{"formula": "monoclinic NaOH(010) surface", "sg": "P2_1/m", "case": "8.4 Å thick film", "xc": "DFT-PBEsol", "ionization energy [eV]": 4.20}
{"formula": "Ga4AlSb5", "sg": "R3m", "xc": "DFT-PBE", "remark": "doubtful: the gap is so narrow that the bands may be inverted", "hole effective mass (harmonic mean over directions) [mₑ]": 0.042}
{"formula": "PdAu", "sg": "Pm-3m", "case": "(110) surface, 13.7 Å film", "xc": "LDA (VWN)", "remark": "doubtful: it includes the strain energy of another functional's geometry", "surface energy per unit area [J/m2]": 1.67}
{"formula": "cubic BaTiO3", "xc": "DFT-r2SCAN", "lattice constant a [Å]": 3.994, "density [g/cm3]": 6.078, "avg. NN distance r_NN [Å]": 2.162, "O–neighbour distance averaged over the 2 closest atoms [Å]": 1.997, "observed": "a = 3.996 Å (cubic perovskite), density = 6 g/cm³ (cubic perovskite)"}
{"formula": "W2Mo5", "sg": "C2/m", "xc": "EAM (force field)", "shear modulus (VRH average) [GPa]": 133.0, "E_Hill [GPa]": 346.4, "Poisson's ratio (Voigt–Reuss–Hill average)": 0.303, "aggregate compressional wave velocity V_P [km s⁻¹]": 6.071, "transverse acoustic velocity v_T in polycrystalline form [km s⁻¹]": 3.230, "Debye temperature from elastic constants [K]": 428.4}
{"formula": "orthorhombic TiNbO4(100) surface", "sg": "Cmmm", "case": "16.6 Å thick film", "xc": "DFT-r2SCAN", "D(E) averaged from about 0.2 eV below to about 0.2 eV above E_F [states/eV per atom]": 0.473}
{"formula": "cubic BaSrTi2O6", "sg": "Fm-3m", "xc": "WC", "remark": "doubtful: it includes the strain energy of another functional's geometry", "formation energy from the elements [eV per atom]": -3.23}
{"formula": "rock-salt CdO(001) surface", "case": "11.8 Å thick film", "xc": "DFT-PBE", "D(E) averaged from about 0.2 eV below to about 0.2 eV above E_F [states/eV per atom]": 0.049}